We ran r²SCAN on Ni substituting for Si at the 90° Si-core basal Shockley partial in SiC [P63mc] (4H polytype, Burgers vector 1/3⟨1-100⟩, line along ⟨11-20⟩, glide plane (0001), core structure: glide set, with the single-period reconstruction, one defect per 12.3 Å of line) (remark: this method missed its lab check in Si) and found that its dislocation binding energy of the defect with charge -1, positive if attractive is 2.16 eV, its dislocation binding energy of the defect with charge +1, positive if attractive is 3.13 eV and its dislocation binding energy of the defect with charge 0, positive if attractive is 2.63 eV.
We ran r²SCAN on interstitial O at the perfect basal screw dislocation in GaN [P63mc] (Burgers vector 1/3⟨11-20⟩, line along ⟨11-20⟩, core structure: shuffle set, in the middle of a six-membered ring, one defect per 12.7 Å of line) (remark: this method missed its lab check in Si; the core shifts or is rebuilt, so it depends on the defects' spacing) and found that its dislocation binding energy of the defect with charge 0, positive if attractive is 3.78 eV and its dislocation binding energy of the defect with charge +1, positive if attractive is 3.66 eV.
We ran HSE06 on r2SCAN geometries on Cu interstitial at the P-core Lomer dislocation in GaP [F-43m] (Burgers vector 1/2⟨110⟩, line along ⟨110⟩, glide plane (001), core structure: 5/7 ring, one defect per 15.4 Å of line) (remark: the same calculation in r2SCAN missed its lab check in Si; may be much too strong, as the cell's other dislocations add to the shear; includes the potential of a charged line, which depends on the cell; the crystal between the cell's cores is strongly sheared) and found that its dislocation binding energy of the defect with charge +1, positive if attractive is 0.09 eV and its dislocation binding energy of the defect with charge -1, positive if attractive is 2.32 eV.
When substitutional Mn on the Au site at the 1/2⟨110⟩ edge dislocation in Au [Fm-3m] (Burgers vector 1/2⟨110⟩, line along ⟨112⟩, glide plane (111), one defect per 10.0 Å of line) is calculated with r2SCAN on PBEsol geometries (remark: this method missed its lab check in other metals; only the best place tried, as it's hardly bound or is repelled), the dislocation binding energy Eb (Eb > 0 means attraction) is 0.02 eV.
When Zr_i at the 30° Shockley partial in Si [Fd-3m] (Burgers vector 1/6⟨112⟩, line along ⟨110⟩, glide plane (111), core structure: glide set, with its core atoms paired along the line, one defect per 15.4 Å of line) is calculated with r²SCAN (remark: this method missed its lab check), the binding energy to the dislocation (positive = attractive) at a Fermi level 0.14 eV above the VBM is 0.79 eV and the binding energy to the dislocation (positive = attractive) at a Fermi level 0.73 eV above the VBM is 0.96 eV.
When H_i at the 90° Al-core Shockley partial in AlAs [F-43m] (Burgers vector 1/6⟨112⟩, line along ⟨110⟩, glide plane (111), core structure: glide set, with the double-period reconstruction, one defect per 16.1 Å of line) is calculated with HSE06 on r2SCAN geometries (remark: the same calculation in r2SCAN missed its lab check in Si; includes the potential of a charged line, which depends on the cell), the binding energy to the dislocation (positive = attractive) at a Fermi level 0.94 eV above the VBM is 2.23 eV and the binding energy to the dislocation (positive = attractive) at a Fermi level 1.68 eV above the VBM is 0.95 eV.
We ran PBEsol on Ar solute substituting for Mo at the 71° mixed dislocation with Burgers vector 1/2⟨111⟩ in Mo [Im-3m] (Burgers vector 1/2⟨111⟩, line along ⟨111⟩, glide plane (110), one defect per 8.1 Å of line) (remark: the same calculation in r2SCAN missed its lab check in other metals) and found that its dislocation binding energy Eb (Eb > 0 means attraction) is 1.81 eV.
We ran HSE06 on r2SCAN geometries on substitutional Al on the Ga site at the As-core 30° Shockley partial in GaAs [F-43m] (Burgers vector 1/6⟨112⟩, line along ⟨110⟩, glide plane (111), core structure: glide set, with its core atoms paired along the line, one defect per 16.0 Å of line) (remark: the same calculation in r2SCAN missed its lab check in Si; only the best place tried, as it's hardly bound or is repelled) and found that its dislocation binding energy of the defect with charge 0, positive if attractive is 0.01 eV.
We ran r²SCAN on interstitial Co at the 30° Shockley partial in Ge [Fd-3m] (Burgers vector 1/6⟨112⟩, line along ⟨110⟩, glide plane (111), core structure: glide set, with its core atoms paired along the line, one defect per 16.1 Å of line) (remark: this method missed its lab check in Si) and found that its dislocation binding energy of the defect with charge +1, positive if attractive is 0.45 eV and its dislocation binding energy of the defect with charge 0, positive if attractive is 0.71 eV.
When substitutional Fe on the B site at the As-core 30° Shockley partial in BAs [F-43m] (Burgers vector 1/6⟨112⟩, line along ⟨110⟩, glide plane (111), core structure: glide set, with its core atoms paired along the line, one defect per 13.5 Å of line) is calculated with HSE06 on r2SCAN geometries (remark: the same calculation in r2SCAN missed its lab check in Si; the core shifts or is rebuilt, so it depends on the defects' spacing; includes the potential of a charged line, which depends on the cell), the binding energy to the dislocation (positive = attractive) for a mid-gap Fermi level, charge state -2 at the core and -1 in the bulk is 1.39 eV, the dislocation binding energy of the defect with charge -1, positive if attractive is 1.31 eV and the dislocation binding energy of the defect with charge -2, positive if attractive is 2.43 eV.
When Ta-site V impurity at the screw dislocation (b = 1/2⟨111⟩) in Ta [Im-3m] (Burgers vector 1/2⟨111⟩, line along ⟨111⟩, one defect per 8.5 Å of line) is calculated with PBEsol (remark: the same calculation in r2SCAN missed its lab check), the dislocation binding energy Eb (Eb > 0 means attraction) is 0.08 eV.
When N on P's site at the In core of the 90° Shockley partial in InP [F-43m] (Burgers vector 1/6⟨112⟩, line along ⟨110⟩, glide plane (111), core structure: glide set, with the double-period reconstruction, one defect per 16.7 Å of line) is calculated with dielectric-dependent r2SCAN hybrid on r2SCAN geometries (remark: the same calculation in r2SCAN missed its lab check in Si), the dislocation binding energy of the defect with charge 0, positive if attractive is 0.46 eV.
When sodium on the zinc sublattice at a threading screw dislocation with b = [0001] in ZnO [P63mc] (Burgers vector [0001], line along [0001], lowest core structure found, one defect per 10.4 Å of line) is calculated with HSE06 on r2SCAN geometries (remark: the same calculation in r2SCAN missed its lab check in Si), the dislocation binding energy of the defect with charge -1, positive if attractive is 1.42 eV.
We ran HSE06 on r2SCAN geometries on Sb_Al at the Al core of the 30° Shockley partial dislocation in AlSb [F-43m] (Burgers vector 1/6⟨112⟩, line along ⟨110⟩, glide plane (111), core structure: glide set, with its core atoms paired along the line, one defect per 17.5 Å of line) (remark: the same calculation in r2SCAN missed its lab check in Si; includes the potential of a charged line, which depends on the cell) and found that its dislocation binding energy of the defect with charge +1, positive if attractive is 1.11 eV and its dislocation binding energy of the defect with charge +2, positive if attractive is 1.45 eV.
We ran r²SCAN on Ni on Al's site at the threading screw (c-type) dislocation in AlN [P63mc] (Burgers vector [0001], line along [0001], lowest core structure found, one defect per 10.0 Å of line) (remark: this method missed its lab check in Si) and found that its binding energy to the dislocation (positive = attractive) at a Fermi level 1.18 eV above the VBM is 3.15 eV and its binding energy to the dislocation (positive = attractive) at a Fermi level 3.33 eV above the VBM is 2.72 eV.
We ran HSE06 on r2SCAN geometries on In on B's site at the P core of the 30° Shockley partial in BP [F-43m] (Burgers vector 1/6⟨112⟩, line along ⟨110⟩, glide plane (111), core structure: glide set, with its core atoms paired along the line, one defect per 12.8 Å of line) (remark: the same calculation in r2SCAN missed its lab check in Si) and found that its dislocation binding energy of the defect with charge 0, positive if attractive is 1.46 eV.